Calculated properties

r²SCAN predicts that monoclinic Al9Si2O16(BO3) (Cm) has a highest LO frequency of the IR-active modes of 1391 cm⁻¹. r²SCAN+rVV10 gives monoclinic CuAuF5 (C2/c) a 1D u_rms(Cu) at 0 K of 0.047 angstrom, a 1D u_rms(Au) at 0 K of 0.036 angstrom and a 1D u_rms(F) at 0 K of 0.066 angstrom.